Computed values

With r2SCAN, we obtain for a neutral vacancy on the Cl sublattice (V_Cl) (next to 1 Cd and 2 Mg) in a sheet of Cd2MgCl6 (27-atom host supercell) a net spin moment of the cell of 1 μB and a largest spin moment on one atom of 0.311 μB.
With HLE16, we obtain for a H-for-O substitution (H_O) (site 2 of 4) in TiYSi2O7 in No. 5 (dopant: H, 7.14%) a net spin moment of the cell of 3 μB and a largest spin moment on one atom of 1.580 μB.